{"formula": "short-circuited Ru(0001)/Hf0.5Zr0.5O2(111)/Ru(0001) capacitor with a polar Pca2_1 film", "case": "6 cation planes thick, ordered alloy, hcp Ru strained to fit the film, abrupt single-domain model, polarization counted from cubic fluorite, with 1/2 O added and 1/2 H added for each outermost cation at its top interface, polarized toward the top interface", "xc": "r²SCAN+rVV10", "remark": "not checked against measurements; the film became distorted at an interface", "top-interface CBO shift from the stoichiometric-interface value [eV]": 0.60}
{"formula": "orthorhombic (Pca2_1) Hf0.5Zr0.5O2(001) ferroelectric capacitor with Ti-terminated TiN(111) electrodes at zero bias", "case": "8 cation planes thick, ordered alloy, rock-salt TiN strained to fit the film, abrupt single-domain model, polarization counted from cubic fluorite, with 1/2 N added for each outermost cation at its top interface, polarized toward the top interface", "xc": "LDA on r²SCAN+rVV10 geometries", "remark": "not checked against measurements; a band edge is near the Fermi level in r2SCAN+rVV10, so carriers may spill into the film; the reference film became distorted at an interface", "top-interface CBO shift from the stoichiometric-interface value [eV]": -0.14}
{"formula": "a shorted capacitor of tetragonal (P4mm) BaTiO3 (001) between RuO2-ended SrRuO3(001) electrodes", "case": "17 cation planes thick, ending in BaO, cubic perovskite SrRuO3 strained to fit the film, abrupt single-domain model, with La in place of all the outermost cations at its top interface, polarized away from the top interface", "xc": "PBEsol on r²SCAN+rVV10 geometries", "remark": "not checked against measurements; sensitive to spin; a band edge is near the Fermi level in r2SCAN+rVV10, so carriers may spill into the film; sensitive to spin in the reference capacitor", "top-interface CBO shift from the stoichiometric-interface value [eV]": -0.58}
{"formula": "short-circuited W(110)/Hf0.5Zr0.5O2(001)/W(110) capacitor with a polar Pca2_1 film", "case": "8 cation planes thick, ordered alloy, bcc W strained to fit the film, abrupt single-domain model, polarization counted from cubic fluorite, with 1/2 O added and 1/2 H added for each outermost cation at its top interface, polarized away from the top interface", "xc": "PBEsol on r²SCAN+rVV10 geometries", "remark": "not checked against measurements", "top-interface CBO shift from the stoichiometric-interface value [eV]": 0.03}
{"formula": "short-circuited Pt/PbTiO3/Pt heterostructure (tetragonal P4mm film, all layers (001)-oriented)", "case": "17 cation planes thick, ending in PbO, fcc Pt strained to fit the film, single domain, with Ba in place of all the outermost cations at its top interface, polarized away from the top interface", "xc": "PBEsol on r²SCAN+rVV10 geometries", "remark": "not checked against measurements; an interface reacted", "top-interface CBO shift from the stoichiometric-interface value [eV]": 0.18}
{"formula": "short-circuited Mo(110)/Hf0.5Zr0.5O2(001)/Mo(110) capacitor with a polar Pca2_1 film", "case": "8 cation planes thick, ordered alloy, bcc Mo strained to fit the film, abrupt single-domain model, polarization counted from cubic fluorite, with 1/2 O removed and 1/2 N added for each outermost cation at its top interface, polarized toward the top interface", "xc": "RPBE on r²SCAN+rVV10 geometries", "remark": "not checked against measurements", "top-interface CBO shift from the stoichiometric-interface value [eV]": -0.05}
{"formula": "short-circuited metal-insulator-metal stack (metal: Pt(111), insulator: wurtzite Al0.67Sc0.33N(0001))", "case": "8 cation planes thick, ordered alloy with zigzag chains of the rarer cation, fcc Pt strained to fit the film, single domain, with 1 N added for each outermost cation at its top interface, polarized away from the top interface", "xc": "LDA on r²SCAN+rVV10 geometries", "remark": "not checked against measurements; an interface reacted", "top-interface CBO shift from the stoichiometric-interface value [eV]": 0.33}
{"formula": "short-circuited metal-insulator-metal stack (metal: Al(111), insulator: wurtzite Al0.67Sc0.33N(0001))", "case": "8 cation planes thick, ordered alloy with zigzag chains of the rarer cation, fcc Al strained to fit the film, abrupt single-domain model, with 1/3 N removed for each outermost cation at its top interface, polarized away from the top interface", "xc": "RPBE on r²SCAN+rVV10 geometries", "remark": "not checked against measurements; an electrode reconstructed in the reference capacitor", "top-interface CBO shift from the stoichiometric-interface value [eV]": -0.19}
{"formula": "tetragonal (P4mm) PbTiO3(001) sandwiched between SrO-terminated SrRuO3(001) electrodes under short-circuit conditions", "case": "17 cation planes thick, ending in TiO2, cubic perovskite SrRuO3 strained to fit the film, abrupt single-domain model, with Hf in place of all the outermost cations at its top interface, polarized toward the top interface", "xc": "TASK on r²SCAN+rVV10 geometries", "remark": "not checked against measurements; sensitive to spin; a band edge is near the Fermi level in r2SCAN+rVV10, so carriers may spill into the film; sensitive to spin in the reference capacitor; carriers spilled into the film in r2SCAN+rVV10, so barriers and fields reflect a pinned band edge, not the interface in the reference capacitor", "top-interface CBO shift from the stoichiometric-interface value [eV]": 0.21}